First-principles data

1. AlSeCl in P3m1: HSE06+D3 cell volume per atom 26.7 A^3/atom
2. Ni6In2SnSb in P-6m2, nickel-site cobalt (next to 2 In, 6 Ni and 3 Sb), 1-in-24 replacement: vdW-DF-cx mean density of states in a window of roughly ±0.4 eV centred on EF 0.644 states/eV per atom
3. Cu2GaAlS4 in I-42m: r²SCAN length of lattice vector a 5.251 Å, c lattice constant 10.70 Å
4. HfTaC2 (100) surface in P4/nmm, slab thickness = 8.0 Å: PET-OMat-S (machine-learned potential) E_surf 3.09 J m-2
5. YFBr2, bromine-site iodine in a sheet, 1-in-18 replacement: PBEsol calculated largest energy gap near the Fermi level 3.343 eV, calculated electronic gap between occupied and empty levels 3.343 eV
6. MnCoSn4 (100) surface in I422, slab thickness = 12.9 Å: LDA calculated band gap 0.00 eV
7. IrCo4Ni3 (11-20) surface in P3m1, slab thickness = 6.3 Å: HSE06 calculated band gap 0.00 eV
8. SrInBi2 in P4/mmm, neutral O interstitial, 32-atom cell: r2SCAN+D4 mean density of states in a window of roughly ±0.4 eV centred on EF 0.432 states/eV per atom